{"compound": "Pt₅Pd₃Cr₂", "space_group": "Pm, no. 6", "method": "r2SCAN meta-GGA", "remark": "not the ground state", "net magnetic moment [μB per atom]": 0.62}
{"compound": "Cr4Fe5", "space_group": "I4/mmm", "method": "mBEEF", "net magnetic moment [μB per atom]": 1.20}
{"compound": "MnCuO2", "space_group": "I4122", "method": "DFT (PBEsol)", "net magnetic moment [μB per atom]": 0.85}
{"compound": "TiRbSe₂", "system": "thin film exposing the (001) face, around 8 Å in thickness, indices relative to the ordered structure's axes", "method": "DFT (PBEsol)", "net magnetic moment [μB per atom]": 0.25}
{"compound": "CrYO₃ (001) surface", "space_group": "Pnma, no. 62", "system": "10.4 Å thick film", "method": "DFT (PBEsol)", "remark": "not the ground state", "net magnetic moment [μB per atom]": 0.60}
{"compound": "TiNbO4", "space_group": "Pmma", "system": "(100) surface, 7.8 Å film", "method": "DFT (PBEsol)", "net magnetic moment [μB per atom]": 0.17}
{"compound": "MnRbFrF₆", "space_group": "F4̄3m, no. 216", "method": "HSE06 hybrid DFT", "net magnetic moment [μB per atom]": 0.33}
{"compound": "Ni₂Co₂Ir₄Al₃Sc₅", "space_group": "Pm, no. 6", "method": "DFT (PBEsol)", "net magnetic moment [μB per atom]": 0.07}
{"compound": "MnS₂O₆F₂", "space_group": "P3̄, no. 147", "system": "2D sheet, 3-layer", "method": "mTASK", "net magnetic moment [μB per atom]": 0.45}
{"compound": "Cr2Fe", "space_group": "Fmmm", "method": "HSE06 hybrid DFT", "net magnetic moment [μB per atom]": 0.70}
{"compound": "Ga₂Co₃Mn (010) surface", "space_group": "Cmmm, no. 65", "system": "5.9 Å thick film", "method": "HSE06 hybrid DFT", "remark": "doubtful: the cells may be in different spin or electronic states, so their differences needn't come from the stated change", "net magnetic moment [μB per atom]": 1.36}
{"compound": "Ba2UCuO6", "space_group": "I4/m", "method": "DFT (PBEsol)", "net magnetic moment [μB per atom]": 0.10}